First-principles data

At the harmonic transition-state theory on r2SCAN+rVV10//rev-vdW-DF2 level, the surface reaction NH₂_ads → NH_ads + H_ads on single-crystal Ru(101̄5) (remark: the same calculation in rev-vdW-DF2 missed its lab check on barriers) shows a log10(k1/s⁻¹), forward step, T = 200 °C of 2.6, a log10(k1/s⁻¹), forward step, T = 300 °C of 4.5, a log10(k1/s⁻¹), forward step, T = 400 °C of 5.8 and a base-10 logarithm of the per-site reverse rate constant in s⁻¹ at 300 °C and unit coverages of 2.7. At the harmonic transition-state theory on r2SCAN+rVV10//rev-vdW-DF2 level, the surface reaction NH₂N_ads → NHN_ads + H_ads on single-crystal Mo(111) (remark: the same calculation in rev-vdW-DF2 missed its lab check on barriers) shows a log10(k1/s⁻¹), forward step, T = 200 °C of 6.0, a log10(k1/s⁻¹), forward step, T = 300 °C of 7.3, a log10(k1/s⁻¹), forward step, T = 400 °C of 8.2 and a base-10 logarithm of the per-site reverse rate constant in s⁻¹ at 300 °C and unit coverages of 1.6.